1. Am₂Ge₂O₇ (space group Fd3̄m): DFT (r2SCAN) energy above the hull (EAH) 0.0 meV/atom, cohesive energy (E_coh) 5.45 eV per atom, mass density 9.57 g/cc, SOC-corrected formation energy -2.540 eV per atom
2. K5PaS5 (space group C2/m): r²SCAN+rVV10 band center ε_3p − E_VBM of occupied S states -1.00 eV
3. Cs₈Sb₂Se (space group Immm): r²SCAN+rVV10 effective electron mass in the c direction 0.27 mₑ, conduction-band effective mass along a 0.32 mₑ, me* along b 0.37 mₑ
4. Mn(H₂PO₂)₂ (space group R3̄): DFT (r2SCAN) me* 4.00 mₑ
5. Ag₂InBS₄ (space group I4̄): r²SCAN shifted to the HSE06 gap calculated optical absorption onset relative to Eg 0.32 eV, photon energy at which the direct absorption coefficient reaches 10 μm⁻¹ 3.27 eV, direct absorption coefficient at 589 nm 0.00 per μm, photovoltaic efficiency limit of a 0.5 μm film from direct optical transitions 11.4 %
6. Sc₅Cu₄Ag (space group P4/mmm): DFT (r2SCAN) hyperbolic bandwidth 0.00 eV, average interband ε₂ between 800 and 2500 nm 22
7. C8H16BrCoN4O5 (space group P21/m): r²SCAN+rVV10 cobalt electric field gradient (Vzz) 8.71 ×10²¹ V/m², electric field gradient asymmetry η at the cobalt nucleus 0.46, abs(CQ) for Co 88.5 MHz, highest NQR transition frequency for Co 18.6 MHz, bromine electric field gradient (Vzz) 46.1 ×10²¹ V/m², electric field gradient asymmetry η at the bromine nucleus 0.00
8. ordered SrGa₀.₅Al₀.₅ (space group P2₁/m): DFT (r2SCAN) K0 31 GPa
9. Ca3EuTi4O12 (space group Pm): DFT (r2SCAN) ΔHf -3.5 eV per atom
10. Mg₅Sn₃ (space group Cmmm): DFT (r2SCAN) absorption cross section per unit volume of a small sphere in water from 400 to 700 nm 8.3 μm²/μm³, absorption cross section per unit volume of a small sphere in water from 700 to 1350 nm 2.6 μm²/μm³
11. Sc₂AsSe (space group P4/mmm): DFT (r2SCAN) elastic stiffness C11 166 GPa, elastic stiffness C12 76.1 GPa, elastic stiffness C13 30.9 GPa, elastic stiffness C33 214 GPa, elastic stiffness C44 46.7 GPa, elastic stiffness C66 90.0 GPa
12. La₂Ni₄AlP₃ (space group P4̄m2): DFT (r2SCAN) unscreened Drude plasma frequency ħω_p 3.77 eV, smallest eigenvalue of the unscreened plasma frequency tensor 3.01 eV, position of the lowest plasmon resonance 15.93 eV, total solar absorptance of an opaque surface 50 %, luminous transmittance T_lum for a 10 nm thin film 32 %, hyperbolic bandwidth 0.00 eV
13. Ti₂PdC (space group R3m): DFT (r2SCAN) shortest Ti–C bond length 2.10 Å, shortest Ti–Pd bond length 2.76 Å
14. K₂NaPbF₈ (space group P2/m): hybrid DFT (HSE06) calculated min. direct gap 4.07 eV, calculated band gap in the presence of spin-orbit coupling 4.07 eV
15. Ni₃GeAs (space group Pmmn): DFT (r2SCAN) plasma energy ħω_p 4.44 eV, root-mean-square Fermi velocity 4.36 ×10⁵ m/s, figure of merit ρ0λ 11.9 ×10⁻¹⁶ Ω m², plasma frequency along the direction where it is lowest 3.62 eV, largest intraband plasma frequency 5.52 eV, best-axis ρλ 8.30 ×10⁻¹⁶ Ω m²
16. Ni₂MnRhO₆ (space group R3): r²SCAN+U B/G 2.04, longitudinal acoustic velocity 7.40 km/s, speed of sound (transverse waves) 4.03 km/s, average speed of sound 4.49 km/s, Debye temperature 626 K, minimum lattice thermal conductivity 1.9 W m-1 K-1